Calculated properties

According to HSE06 hybrid DFT, the nitrogen–nitrogen complex (N_{O}–N_{O}) in A-type lanthanum sesquioxide (charge +2, spin 1, on the O site with 6 La at a mean 2.73 Å and the O site with 4 La at a mean 2.39 Å, about Cs symmetry, nucleus: La with 6 O at 2.31 to 2.75 Å and 1 N at 2.70 Å, 2.7 Å from the atom with the most spin) (remark: the isotropic part lacks core polarization) has a ¹³⁹La Fermi contact hyperfine coupling of 31.5 MHz and an anisotropic ¹³⁹La hyperfine coupling constant b (A∥ = a + 2b) of 7.09 MHz.